AgGe3Te4 (Pm), neutral Te vacancy, Te-rich by DFT (r2SCAN) → formation energy E<sub>f</sub> 1.17 eV
InAsSe (P21/m), neutral In vacancy, In-rich by r2SCAN+rVV10 → formation energy E<sub>f</sub> 2.91 eV
Heusler InAu<sub>2</sub>Pr, Vac<sub>Au</sub><sup>0</sup> defect, Au-rich by DFT (r2SCAN) → formation energy E<sub>f</sub> 0.77 eV
AgIrS2 (R-3m), neutral S vacancy, S-rich by DFT (r2SCAN) → formation energy E<sub>f</sub> 2.49 eV
BiCu3Se4 (I-42m), neutral Cu vacancy, Cu-rich by DFT (r2SCAN) → formation energy E<sub>f</sub> 0.81 eV
Zr<sub>4</sub>PbS<sub>8</sub> (R-3m, No. 166), Vac<sub>S</sub><sup>0</sup> defect, S-rich by DFT (r2SCAN) → formation energy E<sub>f</sub> 3.48 eV
SnPd<sub>3</sub>Sc<sub>2</sub> (P-3m1, No. 164), Vac<sub>Pd</sub><sup>0</sup> defect, Pd-rich by DFT (r2SCAN) → formation energy E<sub>f</sub> 0.95 eV
SnPtBa (P2<sub>1</sub>3, No. 198), Vac<sub>Ba</sub><sup>0</sup> defect, Ba-rich by DFT (r2SCAN) → formation energy E<sub>f</sub> 3.40 eV
Zn<sub>2</sub>GeSe<sub>4</sub> (I-42m, No. 121), Vac<sub>Se</sub><sup>0</sup> defect, Se-rich by r2SCAN+rVV10 → formation energy E<sub>f</sub> 2.30 eV
Nb<sub>2</sub>Sr<sub>3</sub>O<sub>7</sub> (Cmcm, No. 63), Vac<sub>O</sub><sup>0</sup> defect, O-rich by DFT (r2SCAN) → formation energy E<sub>f</sub> 6.20 eV
CaMnF6 (R-3), neutral Mn vacancy, Mn-rich by r2SCAN+U → formation energy E<sub>f</sub> 14.88 eV
MnPt<sub>2</sub>Si (Cmcm, No. 63), Vac<sub>Mn</sub><sup>0</sup> defect, Mn-rich by DFT (r2SCAN) → formation energy E<sub>f</sub> 1.95 eV
silver metasilicate (Ag<sub>2</sub>SiO<sub>3</sub>) (P2<sub>1</sub>2<sub>1</sub>2<sub>1</sub>, No. 19), Vac<sub>O</sub><sup>0</sup> defect, O-rich by r2SCAN+rVV10 → formation energy E<sub>f</sub> 3.59 eV
Nb<sub>2</sub>HfThC<sub>4</sub> (P2/m, No. 10), Vac<sub>C</sub><sup>0</sup> defect, C-rich by DFT (r2SCAN) → formation energy E<sub>f</sub> -0.06 eV
ZnNa<sub>2</sub>Se<sub>2</sub> (Ibam, No. 72), Vac<sub>Se</sub><sup>0</sup> defect, Se-rich by r2SCAN+rVV10 → formation energy E<sub>f</sub> 3.24 eV
HgSnF6 (R-3), neutral F vacancy, F-rich by r2SCAN+rVV10 → formation energy E<sub>f</sub> 4.30 eV
ZnMgSe<sub>2</sub> (P-4m2, No. 115), Vac<sub>Zn</sub><sup>0</sup> defect, Zn-rich by r2SCAN+rVV10 → formation energy E<sub>f</sub> 4.27 eV
NbAg<sub>3</sub>Te<sub>4</sub> (P-43m, No. 215), Vac<sub>Ag</sub><sup>0</sup> defect, Ag-rich by r2SCAN+rVV10 → formation energy E<sub>f</sub> 0.82 eV
Mn3WO6 (R-3), neutral O vacancy, O-rich by r2SCAN+U → formation energy E<sub>f</sub> 4.81 eV
Rh<sub>2</sub>HfSc (Fm-3m, No. 225), Vac<sub>Rh</sub><sup>0</sup> defect, Rh-rich by DFT (r2SCAN) → formation energy E<sub>f</sub> 2.00 eV
NaSi<sub>2</sub>N<sub>3</sub> (Cmc2<sub>1</sub>, No. 36), Vac<sub>N</sub><sup>0</sup> defect, N-rich by DFT (r2SCAN) → formation energy E<sub>f</sub> 5.22 eV
Ag<sub>9</sub>Mg<sub>3</sub>La<sub>2</sub> (C222, No. 21), Vac<sub>La</sub><sup>0</sup> defect, La-rich by DFT (r2SCAN) → formation energy E<sub>f</sub> 3.01 eV
Li2Mn5Si5O16 (P1), neutral O vacancy, O-rich by r2SCAN+U → formation energy E<sub>f</sub> 5.21 eV
CaLaCrTiO6 (Pc), neutral O vacancy, O-rich by r2SCAN+U → formation energy E<sub>f</sub> 5.96 eV